InZr2N in Cmcm; PET-OMAD-S (machine-learned potential); average volume per atom 16.8 A^3/atom
GaZn3Ba3 in P-1, K_{Ba} (7-fold site), on 1 of 12 sublattice sites; HSE (remark: doubtful: it relaxed to a cell whose proportions differ from the given one's by over 8%); average DOS within approximately ±0.4 eV of the Fermi level 0.667 states/eV per atom
Au15Pt in P-6m2, neutral Pt_{Au} (site 5 of 5), supercell size: 32 atoms; BEEF-vdW; average DOS within approximately ±0.4 eV of the Fermi level 0.338 states/eV per atom
Sr2PtH6 in Cmce, (110) surface, 5.1 Å film; TASK; calculated minimum direct energy gap 3.765 eV